DFT results

DFT (r2SCAN) predicts that Sc₃Ir₂Si₄ (#62) has an electrons per atom (filled shells, Sc 3d) of 1.9, a band centre from the Fermi level (filled shells, Sc 3d) of -2.23 eV, an electrons per atom (filled shells, Ir 5d) of 8.1, a band centre from the Fermi level (filled shells, Ir 5d) of -3.65 eV, an electrons per atom (filled shells, Si 3p) of 3.0 and a band centre from the Fermi level (filled shells, Si 3p) of -3.92 eV. DFT (r2SCAN) predicts that Y₃RhPt₂AlSn₂ (#38) has an electrons per atom (filled shells, Y 4d) of 2.1, a band centre from the Fermi level (filled shells, Y 4d) of -2.66 eV, an electrons per atom (filled shells, Rh 4d) of 8.5, a band centre from the Fermi level (filled shells, Rh 4d) of -2.56 eV, an electrons per atom (filled shells, Pt 5d) of 9.0 and a band centre from the Fermi level (filled shells, Pt 5d) of -3.52 eV. DFT (r2SCAN) predicts that Gd2Co2Hg (Cmmm) has an electrons per atom (filled shells, Gd 5d) of 2.4, a band centre from the Fermi level (filled shells, Gd 5d) of -2.13 eV, an electrons per atom (filled shells, Gd 4f) of 7.0, a band centre from the Fermi level (filled shells, Gd 4f) of -5.34 eV, an electrons per atom (filled shells, Co 3d) of 7.8 and a band centre from the Fermi level (filled shells, Co 3d) of -2.32 eV. DFT (r2SCAN) gives Ca₂Rh₃IrSi₄ (#115) an electrons per atom (filled shells, Rh 4d) of 8.5, a band centre from the Fermi level (filled shells, Rh 4d) of -3.25 eV, an electrons per atom (filled shells, Ir 5d) of 8.2, a band centre from the Fermi level (filled shells, Ir 5d) of -3.54 eV, an electrons per atom (filled shells, Si 3p) of 2.9 and a band centre from the Fermi level (filled shells, Si 3p) of -3.92 eV. DFT (r2SCAN) gives Y₂ScRhAl₃Ge₂ (#38) an electrons per atom (filled shells, Y 4d) of 2.2, a band centre from the Fermi level (filled shells, Y 4d) of -2.79 eV, an electrons per atom (filled shells, Sc 3d) of 1.8, a band centre from the Fermi level (filled shells, Sc 3d) of -2.23 eV, an electrons per atom (filled shells, Rh 4d) of 8.4 and a band centre from the Fermi level (filled shells, Rh 4d) of -3.15 eV. DFT (r2SCAN) gives Ta₆Si₅ (#72) an electrons per atom (filled shells, Ta 5d) of 4.2, a band centre from the Fermi level (filled shells, Ta 5d) of -3.09 eV, an electrons per atom (filled shells, Si 3p) of 2.8 and a band centre from the Fermi level (filled shells, Si 3p) of -4.36 eV. DFT (r2SCAN) predicts that Ti₄InC₂Te (#187) has an electrons per atom (filled shells, C 2p) of 3.4, a band centre from the Fermi level (filled shells, C 2p) of -3.51 eV, an electrons per atom (filled shells, Te 5s) of 1.7, a band centre from the Fermi level (filled shells, Te 5s) of -12.83 eV, an electrons per atom (filled shells, Te 5p) of 4.4 and a band centre from the Fermi level (filled shells, Te 5p) of -4.61 eV. DFT (r2SCAN) gives Nb₄AuSnC₂ (#187) an electrons per atom (filled shells, Sn 5p) of 2.7, a band centre from the Fermi level (filled shells, Sn 5p) of -3.85 eV, an electrons per atom (filled shells, C 2p) of 3.2 and a band centre from the Fermi level (filled shells, C 2p) of -4.66 eV. r2SCAN+rVV10 predicts that AgTi₃Te₆ (#148) has an electrons per atom (filled shells, Te 5p) of 4.5 and a band centre from the Fermi level (filled shells, Te 5p) of -3.09 eV. DFT (r2SCAN) predicts that ErBO3 (C2/c) has an electrons per atom (filled shells, Er 5d) of 1.1, a band centre from the valence band top (filled shells, Er 5d) of -2.73 eV, an electrons per atom (filled shells, B 2p) of 1.0, a band centre from the valence band top (filled shells, B 2p) of -5.10 eV, an electrons per atom (filled shells, O 2p) of 4.9 and a band centre from the valence band top (filled shells, O 2p) of -2.48 eV. DFT (r2SCAN) gives Na₃Li₂TcO₆ (#12) an electrons per atom (filled shells, Tc 4d) of 4.2, a band centre from the valence band top (filled shells, Tc 4d) of -4.62 eV, an electrons per atom (filled shells, O 2p) of 5.0 and a band centre from the valence band top (filled shells, O 2p) of -1.74 eV. r2SCAN+rVV10 gives Y₄CuTeSe₂ (#10) an electrons per atom (filled shells, Te 5p) of 4.5, a band centre from the Fermi level (filled shells, Te 5p) of -4.28 eV, an electrons per atom (filled shells, Se 4p) of 4.6 and a band centre from the Fermi level (filled shells, Se 4p) of -4.69 eV.